YScPd₂ in P4/mmm by DFT (r2SCAN) => real part ε_1 of the complex permittivity for 633 nm light -5.6, imaginary part of the dielectric function at 633 nm 7.1
Ti₂WAl in P4/mmm by DFT (r2SCAN) => real part ε_1 of the complex permittivity for 633 nm light 8.2, imaginary part of the dielectric function at 633 nm 25
SrIrPdAl₂ in P4/nmm by DFT (r2SCAN) => real part ε_1 of the complex permittivity for 633 nm light -6.5, imaginary part of the dielectric function at 633 nm 15
Y₂ZnAl₂ in P4/mbm by DFT (r2SCAN) => real part ε_1 of the complex permittivity for 633 nm light -0.38, imaginary part of the dielectric function at 633 nm 19
Mg₂IrCu in P4/mmm by DFT (r2SCAN) => real part ε_1 of the complex permittivity for 633 nm light -4.7, imaginary part of the dielectric function at 633 nm 14
BiPtTe in Pmn2₁ by r²SCAN+rVV10 => real part ε_1 of the complex permittivity for 633 nm light 3.5, imaginary part of the dielectric function at 633 nm 25
HoRuB₂ in Pnma by DFT (r2SCAN) => real part ε_1 of the complex permittivity for 633 nm light 8.4, imaginary part of the dielectric function at 633 nm 23
Li7Ba2 in R-3m by DFT (r2SCAN) => real part ε_1 of the complex permittivity for 633 nm light -9.2, imaginary part of the dielectric function at 633 nm 3.7
CaGa₆ in P4/mmm by DFT (r2SCAN) => real part ε_1 of the complex permittivity for 633 nm light -1.2, imaginary part of the dielectric function at 633 nm 35
TbAu₂Al₂ in P4/nmm by DFT (r2SCAN) => real part ε_1 of the complex permittivity for 633 nm light -5.9, imaginary part of the dielectric function at 633 nm 11
Sr2Ni5Zn12 in R-3m by DFT (r2SCAN) => real part ε_1 of the complex permittivity for 633 nm light -6.8, imaginary part of the dielectric function at 633 nm 16
Ni₃Ir in P6₃/mmc by DFT (r2SCAN) => real part ε_1 of the complex permittivity for 633 nm light -12, imaginary part of the dielectric function at 633 nm 29
Hf₂Ni₂Sb in P4/mbm by DFT (r2SCAN) => real part ε_1 of the complex permittivity for 633 nm light 0.95, imaginary part of the dielectric function at 633 nm 23
TiTaSi in Fddd by DFT (r2SCAN) => real part ε_1 of the complex permittivity for 633 nm light 4.9, imaginary part of the dielectric function at 633 nm 23
PdSb₄ in P2₁/c by r²SCAN+rVV10 => real part ε_1 of the complex permittivity for 633 nm light 1.4, imaginary part of the dielectric function at 633 nm 25
Y₅Ge₃O in P6₃/mcm by DFT (r2SCAN) => real part ε_1 of the complex permittivity for 633 nm light 8.2, imaginary part of the dielectric function at 633 nm 11
CrFe3 in Pm-3n by DFT (r2SCAN) => real part ε_1 of the complex permittivity for 633 nm light -3.1, imaginary part of the dielectric function at 633 nm 34
Ca₃MgAl in Cmcm by DFT (r2SCAN) => real part ε_1 of the complex permittivity for 633 nm light -8.4, imaginary part of the dielectric function at 633 nm 9.8
YAg₆Sn₆ in Immm by DFT (r2SCAN) => real part ε_1 of the complex permittivity for 633 nm light -14, imaginary part of the dielectric function at 633 nm 26
HfCu₆Al₆ in Immm by DFT (r2SCAN) => real part ε_1 of the complex permittivity for 633 nm light -2.0, imaginary part of the dielectric function at 633 nm 22
Ba₂PtAuAl₄ in Amm2 by DFT (r2SCAN) => real part ε_1 of the complex permittivity for 633 nm light -2.6, imaginary part of the dielectric function at 633 nm 12
V₂Rh₅Pt₅ in C2/m by DFT (r2SCAN) => real part ε_1 of the complex permittivity for 633 nm light -24, imaginary part of the dielectric function at 633 nm 45
Ti₆RhC₄ in Cmcm by DFT (r2SCAN) => real part ε_1 of the complex permittivity for 633 nm light 5.7, imaginary part of the dielectric function at 633 nm 17
Rh₂Bi₃ in R3̄c by DFT (r2SCAN) => real part ε_1 of the complex permittivity for 633 nm light -2.2, imaginary part of the dielectric function at 633 nm 21